DFT results

monoclinic VNb3O10 [Pm] by r2SCAN+D3(BJ) (remark: without LO-TO splitting) -> highest zone-center phonon 999 cm⁻¹